We ran LAK on r²SCAN geometries on an O atom (neighbours Zn at 1.97 Å (which has 4 O), Zn at 1.99 Å (4 O), In at 2.16 Å (4 O), Zn at 2.24 Å (4 O); 4.4 Å from the defect) at an O vacancy holding one H (charge 0; as H on metal; the missing O was bonded to 1 In and 2 Ga; nearest metals Ga at 1.7 Å, Ga at 1.7 Å, Zn at 2.9 Å, In at 3.4 Å and Zn at 3.5 Å) in amorphous InGaZnO₄ cooled from the melt at 270 K/ps (remark: not checked against measurements; a learned potential made the glass; this form is never the stable one in HSE06) and found that its ¹⁷O Fermi contact term is -73.0 MHz, its smallest-magnitude ¹⁷O A-tensor principal component is -56.0 MHz, its intermediate-magnitude principal value of the ¹⁷O hyperfine tensor is -56.0 MHz and its ¹⁷O hyperfine principal value (largest in magnitude) is -107 MHz.